HSE06 predicts that Ti₅Mo(001) surface (P-1, #2) (19.8 Å thin film) has a calculated bandgap of 0.00 eV.